According to DFT (PBEsol), WRuCoNi [Pmmm] (+3% biaxial strain in the (001) plane) (remark: without LO-TO splitting) has a maximum zone-center phonon frequency (no LO-TO splitting) of 259 1/cm.

According to DFT (r2SCAN), TiNi₂ [Fd3̄m] (remark: without LO-TO splitting) has a maximum zone-center phonon frequency (no LO-TO splitting) of 412 1/cm.